| formula | space group | method | result |
|---|---|---|---|
| KFeP2S7 | C2 | r2SCAN meta-GGA | energy above hull (E_hull) 0.0 meV/atom; cohesive energy of the solid 3.56 eV/atom; density ρ 2.37 g/cm^3 |
| Sr2CaCu9 | R-3m, rhombohedral | r2SCAN meta-GGA | ε_2^inter(3 eV) 7.1; ε_2^inter(5 eV) 5.4 |
| Ba2La3Se6 | C2/m, monoclinic | r2SCAN+rVV10 | mean atomic volume 34 Å^3/atom |
| Ag6BrF7 | R3, rhombohedral | r2SCAN meta-GGA | shortest Ag–F distance 2.18 Å; shortest Ag–Br distance 2.65 Å |